Formula  Space group  Case  Functional  Bulk modulus [GPa]
CdIn4Sb4S  R3m  -  r²SCAN  45
RaBa3N2F2  Cm  -  r²SCAN  50
Sr4CuMn2O9  P1  -  r2SCAN+U+rVV10  118
MgCr3VS8  R3m  -  r²SCAN  66
cubic magnesium fluorozirconate  -  -  r²SCAN  81
ThFeAl  C2/m  -  r²SCAN  86
Sr3B2S6  C2/c  -  r2SCAN+rVV10  42
YFe2Si2  I4/mmm  -  PBEsol  154
cubic perovskite BaMoO3  -  -  r²SCAN  184
In8Bi7Sb  F-43m  -  r2SCAN+rVV10  39
YCo2Ge2  I4/mmm  NM calculation  r²SCAN  140
Ca7Zr(BO3)6  R-3  -  r²SCAN  104
YTh2Si2  P4/mbm  -  r²SCAN  90
Nd2Ti3O8Br2  Pbcn  -  r2SCAN+rVV10  94
Sr2MnSi2O7 melilite  -  -  r²SCAN  92
AuScS2  R-3m  -  r²SCAN  71